Calculated properties

orthorhombic Al2TiN3 [Cmmm, No. 65], with the lattice vectors of Sc2TiN3 | r2SCAN | avg. NN distance rNN 2.159 angstrom | average Al-site bond length (6 nearest neighbors) 2.192 angstrom
monoclinic VAg2 [C2/m, No. 12] | r2SCAN (remark: doubtful) | avg. NN distance rNN 2.478 angstrom
tetragonal Ba2Ag4CuGe3 [P-4m2, No. 115], +1.5% equibiaxial strain in (001), other strain components zero | r2SCAN | avg. NN distance rNN 2.847 angstrom | min. Ge–1NN distance 2.648 angstrom | first-shell Ge bond distance (max.) 2.715 angstrom
antiperovskite Ti3AlN, +3.6% [001] uniaxial strain, lateral dimensions fixed | r2SCAN | avg. NN distance rNN 2.244 angstrom | min. N–1NN distance 2.058 angstrom | first-shell N bond distance (max.) 2.132 angstrom